Calculated properties

tetragonal NbVRh2 (No. 123) by r2SCAN -> mean Bader charge (Nb) 1.00 e, mean Bader charge (V) 1.13 e, mean Bader charge (Rh) -1.06 e
orthorhombic LaAu5Ge2 (No. 71) by r2SCAN -> mean Bader charge (La) 1.75 e, mean Bader charge (Au) -0.47 e, mean Bader charge (Ge) 0.29 e